Computed values

1. hafnium tin platinum selenide (HfSnPt₂Se₈) (P2/m), biaxial ε_∥ = -0.75%, (001) plane: HSE06 calculated bandgap energy 0.9 eV
2. ordered TiSe₁.₅Te₀.₅ (P6̄m2), uniaxially strained by -1.2% along [0001]: rev-vdW-DF2 calculated bandgap energy 0.0 eV
3. Ba₂SrAl₂SnS₉ (P3̄m1): HSE06 calculated bandgap energy 0.0 eV
4. tin oxide (SnO) (Pmn2₁), [100]–[001] shear strain: +4.5%: B3PW91 calculated bandgap energy 2.5 eV [experiment: unstrained SnO (P4/nmm): band gap 0.7 eV (indirect, approximate)]
5. CoPt2PdGe4 (Pm): LDA calculated bandgap energy 0.0 eV
6. ordered Cd₀.₅Mg₀.₅S (Cmc2₁): HSE06 calculated bandgap energy 2.2 eV
7. gallium oxide (GaO) (Imm2): HSE12s calculated bandgap energy 2.9 eV
8. In₆S₂Te₇ (C2/m): LDA (remark: doubtful: it relaxed to a cell whose proportions differ from the given one's by over 8%) calculated bandgap energy 0.0 eV